First-principles data

compound; space group; method; result
Pt12PdCr3; P4/mmm; DFT-r2SCAN; density of states at the Fermi energy 1.26 per eV per atom
Sn4Cu4Dy3; Immm; DFT-r2SCAN; density of states at the Fermi level with spin-orbit coupling 0.19 per eV per atom
La2IrGa; P21/m; DFT-r2SCAN; calculated band gap 0.00 eV
PdAs2 (palladium diarsenide); Pa-3; DFT-r2SCAN; "position of the reflectivity dip 740 nm; R at the reflectance dip 55 %"
Pt12PdCo3; P4/mmm; DFT-r2SCAN; calculated band gap with SOC 0.00 eV
Pb2B5O9Br; Pnn2; DFT-r2SCAN; bulk modulus B 74 GPa
AuCa; Cmcm; DFT-r2SCAN; V/N 25.2 A^3/atom
ThCu4Al8; I4/mmm; DFT-r2SCAN; "mean Bader charge on thorium atoms 1.28 e; mean Bader charge on copper atoms -1.26 e; mean Bader charge on aluminum atoms 0.47 e"
ZrScSeS; R3m; DFT-r2SCAN; "real permittivity ε′ at 633 nm -3.9; imaginary permittivity ε″ at 633 nm 17"
SnGa5SrBa4; P-6m2; DFT-r2SCAN; "electric field gradient (EFG) Vzz at strontium nuclei -0.85 ×10²¹ V/m²; quadrupole asymmetry parameter for strontium 0.00; abs(CQ) for Sr 6.26 MHz; highest nuclear quadrupole resonance frequency of strontium 1.04 MHz; electric field gradient (EFG) Vzz at tin nuclei -1.24 ×10²¹ V/m²; quadrupole asymmetry parameter for tin 0.00"
Rh2La2GeSi; P4mm; DFT-r2SCAN; "number of electrons in occupied 5d states per La atom 2.3; centroid of the occupied La 5d PDOS (EF = 0) -2.29 eV; number of electrons in occupied 4f states per La atom 0.2; centroid of the occupied La 4f PDOS (EF = 0) -2.19 eV; number of electrons in occupied 4d states per Rh atom 8.3; centroid of the occupied Rh 4d PDOS (EF = 0) -3.35 eV"
Ni4Ag3SrO12; Im-3; r2SCAN+U; "real permittivity ε′ at 633 nm 5.5; imaginary permittivity ε″ at 633 nm 6.3"